DFT results

[DFT-HSE06] MgLa2Rh3Ge4 (space group P-4m2), K substituting for La, 1 in 8: density of states within about 0.4 eV of the Fermi level = 0.482 states/eV per atom